NH4AgMoSe4 (space group P1) | r²SCAN+rVV10 | electrons per atom (filled shells, Ag 4d) 9.7 | band centre from the valence band top (filled shells, Ag 4d) -4.16 eV | electrons per atom (filled shells, Mo 4d) 4.7 | band centre from the valence band top (filled shells, Mo 4d) -3.09 eV | electrons per atom (filled shells, N 2p) 4.2 | band centre from the valence band top (filled shells, N 2p) -9.69 eV
La2Br5Cl (space group Pm) | r²SCAN+rVV10 | electrons per atom (filled shells, La 5d) 1.6 | electrons per atom (filled shells, La 4f) 0.2 | band centre from the valence band top (filled shells, La 4f) -1.25 eV | electrons per atom (filled shells, Br 4p) 5.4 | band centre from the valence band top (filled shells, Br 4p) -1.51 eV | electrons per atom (filled shells, Cl 3p) 5.4
C16H15IN2 (space group P-1) | r²SCAN+rVV10 | electrons per atom (filled shells, I 5p) 5.7 | band centre from the valence band top (filled shells, I 5p) -0.49 eV
Y3Mg3IrZn2 (space group P-62m) | r2SCAN | electrons per atom (filled shells, Y 4d) 2.4 | band centre from the Fermi level (filled shells, Y 4d) -1.62 eV | electrons per atom (filled shells, Ir 5d) 8.5 | band centre from the Fermi level (filled shells, Ir 5d) -2.33 eV | electrons per atom (filled shells, Zn 3d) 9.9 | band centre from the Fermi level (filled shells, Zn 3d) -7.21 eV
monoclinic Cs2Li2US4 (space group C2/m) | r²SCAN+rVV10 | electrons per atom (filled shells, Cs 5p) 5.9 | band centre from the valence band top (filled shells, Cs 5p) -9.37 eV | electrons per atom (filled shells, U 6d) 2.4 | electrons per atom (filled shells, U 5f) 2.9 | band centre from the valence band top (filled shells, U 5f) -1.11 eV | electrons per atom (filled shells, S 3p) 4.9
ZrAgZn11 (space group C2/m) | r2SCAN | electrons per atom (filled shells, Zr 4d) 3.8 | band centre from the Fermi level (filled shells, Zr 4d) -1.79 eV | electrons per atom (filled shells, Ag 4d) 9.8 | band centre from the Fermi level (filled shells, Ag 4d) -5.88 eV | electrons per atom (filled shells, Zn 3d) 10 | band centre from the Fermi level (filled shells, Zn 3d) -7.83 eV
Ag$_{2}$CoV$_{2}$S$_{6}$ (space group No. 12) | r2SCAN | electrons per atom (filled shells, S 3p) 4.6 | band centre from the valence band top (filled shells, S 3p) -3.37 eV
Tl$_{2}$PuSe$_{3}$ (space group No. 11) | r²SCAN+rVV10 | electrons per atom (filled shells, Se 4p) 4.4 | band centre from the valence band top (filled shells, Se 4p) -2.03 eV
Y2Cu4GeSi3 (space group P-4m2) | r2SCAN | electrons per atom (filled shells, Ge 4p) 3.1 | band centre from the Fermi level (filled shells, Ge 4p) -4.13 eV | electrons per atom (filled shells, Si 3p) 3.2 | band centre from the Fermi level (filled shells, Si 3p) -3.48 eV
BaCd (space group No. 221) | r2SCAN | electrons per atom (filled shells, Ba 5p) 6.0 | band centre from the Fermi level (filled shells, Ba 5p) -14.25 eV | electrons per atom (filled shells, Cd 4d) 10 | band centre from the Fermi level (filled shells, Cd 4d) -8.93 eV
Cr2Mn5N2 (space group C2/m) | r2SCAN | electrons per atom (filled shells, Cr 3d) 5.0 | band centre from the Fermi level (filled shells, Cr 3d) -2.41 eV | electrons per atom (filled shells, Mn 3d) 5.5 | band centre from the Fermi level (filled shells, Mn 3d) -3.18 eV | electrons per atom (filled shells, N 2p) 4.4 | band centre from the Fermi level (filled shells, N 2p) -5.74 eV
RhBi$_{3}$Te (space group No. 11) | r²SCAN+rVV10 | electrons per atom (filled shells, Te 5s) 1.9 | band centre from the Fermi level (filled shells, Te 5s) -11.06 eV | electrons per atom (filled shells, Te 5p) 4.3 | band centre from the Fermi level (filled shells, Te 5p) -2.58 eV
AcH$_{2}$F$_{6}$ (space group No. 12) | r2SCAN | electrons per atom (filled shells, Ac 6d) 0.8 | band centre from the valence band top (filled shells, Ac 6d) -1.98 eV | electrons per atom (filled shells, Ac 5f) 0.3 | band centre from the valence band top (filled shells, Ac 5f) -1.49 eV | electrons per atom (filled shells, H 1s) 0.3 | band centre from the valence band top (filled shells, H 1s) -5.09 eV
La$_{6}$Au$_{2}$N (space group No. 14) | r2SCAN | electrons per atom (filled shells, La 5d) 2.1 | band centre from the Fermi level (filled shells, La 5d) -1.51 eV | electrons per atom (filled shells, La 4f) 0.1 | band centre from the Fermi level (filled shells, La 4f) -1.75 eV | electrons per atom (filled shells, Au 5d) 9.4 | band centre from the Fermi level (filled shells, Au 5d) -5.06 eV
ZrVSn (space group No. 139) | r2SCAN | electrons per atom (filled shells, Zr 4d) 3.1 | band centre from the Fermi level (filled shells, Zr 4d) -1.74 eV | electrons per atom (filled shells, V 3d) 3.9 | band centre from the Fermi level (filled shells, V 3d) -1.42 eV | electrons per atom (filled shells, Sn 5s) 1.3 | band centre from the Fermi level (filled shells, Sn 5s) -8.08 eV
CrRu4Ga3 (space group I4/mmm) | r2SCAN | electrons per atom (filled shells, Cr 3d) 4.8 | band centre from the Fermi level (filled shells, Cr 3d) -1.89 eV | electrons per atom (filled shells, Ru 4d) 7.4 | band centre from the Fermi level (filled shells, Ru 4d) -2.22 eV | electrons per atom (filled shells, Ga 4s) 1.0 | band centre from the Fermi level (filled shells, Ga 4s) -7.35 eV
MnRh$_{2}$Se$_{4}$ (space group No. 227) | r2SCAN | electrons per atom (filled shells, Mn 3d) 5.3 | band centre from the valence band top (filled shells, Mn 3d) -3.02 eV | electrons per atom (filled shells, Rh 4d) 8.0 | band centre from the valence band top (filled shells, Rh 4d) -2.33 eV | electrons per atom (filled shells, Se 4p) 4.5 | band centre from the valence band top (filled shells, Se 4p) -3.35 eV
Ba$_{3}$Ta$_{2}$O$_{7}$ (space group No. 139) | r2SCAN | electrons per atom (filled shells, Ba 5p) 5.9 | band centre from the Fermi level (filled shells, Ba 5p) -14.60 eV | electrons per atom (filled shells, Ta 5d) 2.8 | band centre from the Fermi level (filled shells, Ta 5d) -5.51 eV | electrons per atom (filled shells, O 2p) 5.0 | band centre from the Fermi level (filled shells, O 2p) -6.09 eV
RaAlSi$_{5}$O$_{2}$N$_{7}$ (space group No. 1) | r2SCAN | electrons per atom (filled shells, Al 3p) 0.8 | band centre from the valence band top (filled shells, Al 3p) -4.26 eV | electrons per atom (filled shells, Si 3p) 1.1 | band centre from the valence band top (filled shells, Si 3p) -5.10 eV | electrons per atom (filled shells, O 2p) 5.2 | band centre from the valence band top (filled shells, O 2p) -4.37 eV
YNiGe (space group No. 62) | r2SCAN | electrons per atom (filled shells, Y 4d) 2.2 | band centre from the Fermi level (filled shells, Y 4d) -2.56 eV | electrons per atom (filled shells, Ni 3d) 8.9 | band centre from the Fermi level (filled shells, Ni 3d) -1.80 eV | electrons per atom (filled shells, Ge 4s) 1.4 | band centre from the Fermi level (filled shells, Ge 4s) -8.93 eV
Ni$_{6}$GeAs (space group No. 123) | r2SCAN | electrons per atom (filled shells, As 4s) 1.7 | band centre from the Fermi level (filled shells, As 4s) -12.89 eV | electrons per atom (filled shells, As 4p) 3.7 | band centre from the Fermi level (filled shells, As 4p) -5.99 eV
Sr5Sn4 (space group C2/m) | r2SCAN | electrons per atom (filled shells, Sn 5s) 1.6 | band centre from the Fermi level (filled shells, Sn 5s) -7.25 eV | electrons per atom (filled shells, Sn 5p) 3.8 | band centre from the Fermi level (filled shells, Sn 5p) -1.90 eV
KTmCl4 (space group C2/c) | r²SCAN+rVV10 | electrons per atom (filled shells, K 3p) 6.0 | band centre from the valence band top (filled shells, K 3p) -11.03 eV | electrons per atom (filled shells, Tm 5d) 1.7 | electrons per atom (filled shells, Cl 3p) 5.5 | band centre from the valence band top (filled shells, Cl 3p) -1.13 eV
ordered Ba$_{0.5}$Sr$_{0.5}$AlSi (space group No. 164) | r2SCAN | electrons per atom (filled shells, Ba 5p) 6.0 | band centre from the Fermi level (filled shells, Ba 5p) -13.81 eV | electrons per atom (filled shells, Al 3p) 2.6 | band centre from the Fermi level (filled shells, Al 3p) -3.11 eV | electrons per atom (filled shells, Si 3p) 3.5 | band centre from the Fermi level (filled shells, Si 3p) -2.84 eV